Computed values

(110) RhMgSb surface [F-43m], 8.7 Å slab; GGA-PBEsol; work function φ 4.15 eV
U2Co2Al [P4/mbm], (100) surface, 3.5 Å film; GGA-PBEsol; work function φ 3.49 eV
(010) Cu3NiPt surface [Imm2], 7.0 Å slab; HSE06 hybrid DFT; work function φ 4.71 eV
(0001) Zn3YMg3 surface [P63/m], 9.1 Å slab; r2SCAN meta-GGA; work function φ 3.70 eV